1. YHfNi4 [F-43m]: revPBE (remark: doubtful: it includes the strain energy of another functional's geometry) enthalpy of mixing ΔH_mix from the Fd-3m end members HfNi2 and YNi2 47.36 meV per atom
2. ZnAl2 [P-3m1], (10-10) surface, 7.3 Å film: PBEsol workfunction 4.16 eV
3. molybdenum(IV) selenide, atomically thin sheet: PBE0@PBE EA 3.05 eV
4. Pb5Sb [R32]: PBEsol electronic density of states near the Fermi level (within about 0.2 eV) 0.486 states/eV per atom
5. Fe5Rh4Co [P4/m], Pt incorporated on the Fe sublattice (Pt_{Fe}) (8-fold site), doped with 6.67% platinum: PBE total magnetic moment per cell 60.18 μB, max. atomic spin moment ms 3.153 μB
6. WMo3N4 [P-6m2], (11-20) surface, 5.7 Å film: PBEsol workfunction 4.35 eV
7. Cs2AgGaCl6 [P-3m1]: HSE06 computed direct band gap 3.827 eV
8. Cd4Se2STe [Pmm2]: WC CBM effective mass 0.06 m_e